First-principles data

According to DFT (LDA), chalcopyrite Ga2AsP [I-42d, #122] has a computed band gap of 1.10 eV. In the lab, GaP0.5As0.5 (alloy, F-43m) shows a band gap of 2.05 eV.

According to PBEsol+D3(BJ), cubic KNa2As [Fm-3m, #225] has an elastic constant C44 of 24.07 GPa, a Poisson's ratio (Hill average) of 0.198, a longitudinal speed of sound in a polycrystal of 4.216 km/s, a transverse speed of sound in a polycrystal of 2.588 km/s and an elastic Debye temperature of 300.1 K.

According to DFT-r2SCAN, monoclinic Ac4SeS3Te2 [Cm, #8] has a volume of 34.2 Å³/atom.

At the DFT-r2SCAN level, rhombohedral SrLaAsS [R3m, #160] (shear strain of +5.4% between the [11-20] and [0001] directions) (remark: without LO-TO splitting) shows a top optical phonon of 220 cm-1.